crystal & symmetry & system & method & remark & result \\
\hline
Au2AgIn2 & Pmmn, no. 59 & neutral In vacancy (10-fold site), 30 atoms per supercell & BEEF-vdW & - & electronic DOS in a window of about ±0.4 eV centered on the Fermi energy 0.341 states/eV per atom \\
NbVNi6 & P-6m2, no. 187 & - & HSE06 hybrid DFT & - & computed bandgap energy 0.0 eV \\
CaAuZn2 & Cmcm, no. 63 & (0 0 1) surface plane, thickness t = 10.2 Å & DFT-LDA & - & workfunction 4.1 eV \\
Cs3AgF4 & Immm, no. 71 & - & HSE06 hybrid DFT & - & computed min. direct gap 4.053 eV \\
Zr2TiCu & - & (110) slab, about 11 Å thick, with silver in place of the outermost copper & optB88-vdW & - & workfunction 4.2 eV \\
TaNbSn & I4mm, no. 107 & (1 0 0) surface plane, thickness t = 3.5 Å & DFT-LDA & - & computed bandgap energy 0.0 eV \\
Ca4Ir4Ga2SiGe & I4mm, no. 107 & - & r²SCAN+SOC & - & E_f -0.7 eV atom⁻¹ \\
VMnNi14 & P4/mmm & neutral V-on-Ni antisite (site 5 of 5), 32-atom cell & r2SCAN meta-GGA & doubtful & electronic DOS in a window of about ±0.4 eV centered on the Fermi energy 1.013 states/eV per atom; near-EF spin polarization -45.08 %; net spin magnetic moment per cell 18.16 μ_B; highest spin magnetic moment among all atomic sites 3.626 μ_B \\